Calculated properties

formula & system & method & calculated band gap [eV] \\
\hline
NiAs (nickel monoarsenide) & (11-20) thin film, about 7 Å thick, with Mn for the outermost Ni & PBE & 0.0 \\